Simulation summary

| Crystal | Symmetry | Theory | Result |
|---|---|---|---|
| HgI4Na4 | No. 87 | r²SCAN+rVV10 shifted to the HSE06 gap | static refractive index n(0) 1.86; electronic part of the relative permittivity (ε_el) 3.45; refractive index n (λ = 589 nm) 1.92; double refraction at long wavelengths 0.013; birefringence at 589 nm 0.019; Abbe number (ν_d) 20 |
| Tl2CaBr4 | Pbam | r²SCAN+rVV10 shifted to the HSE06 gap | static refractive index n(0) 2.01; electronic part of the relative permittivity (ε_el) 4.05; refractive index n (λ = 589 nm) 2.09; double refraction at long wavelengths 0.082; birefringence at 589 nm 0.096; Abbe number (ν_d) 19 |
| Ag2CaF8Sn | No. 10 | r²SCAN shifted to the HSE06 gap | static refractive index n(0) 1.56; electronic part of the relative permittivity (ε_el) 2.44; refractive index n (λ = 589 nm) 1.58; double refraction at long wavelengths 0.020; birefringence at 589 nm 0.020; Abbe number (ν_d) 47 |
| O7Pr3Re | No. 63 | r²SCAN shifted to the HSE06 gap | static refractive index n(0) 2.23; electronic part of the relative permittivity (ε_el) 4.96; refractive index n (λ = 589 nm) 2.14; double refraction at long wavelengths 0.084; birefringence at 589 nm 0.619; direct absorption onset at α = 1 μm⁻¹ 1.75 eV |